DFT results

Calculations on bis(tert-butylimido)bis(dimethylamido)molybdenum adsorbed on a full inhibitor layer of butanethiol (bound by BuSH → C4H9* + S* + ½ H2; 2.7 per nm²) on bare W(110) (1.48 nm² cell, gas at 10 Pa) with transition-state theory on optB88-vdW//r2SCAN+rVV10 (remark: not checked against measurements; the inhibitors move aside, over an unknown barrier; with estimated vibrations) yield a log10 θ<sub>mol</sub>,eq (fractional, non-reactive) at 250 °C of -5.8. Calculations on (cyclopentadienyl)trimethoxohafnium adsorbed on a full inhibitor layer of (dimethylamino)trimethylsilane (bound by SiMe3(NMe2) + H* → SiC3H9* + C2H7N; 2.8 per nm²), less one molecule per cell, on amorphous SiO2 with 4.1 OH per nm² (1.45 nm² cell, gas at 10 Pa) with transition-state theory on HSE06-D3(BJ)//r2SCAN+rVV10 (remark: not checked against measurements; one patch of a glass that a learned potential made; the slab has a lower form; with estimated vibrations) yield a log10 θ<sub>mol</sub>,eq (fractional, non-reactive) at 250 °C of -7.9.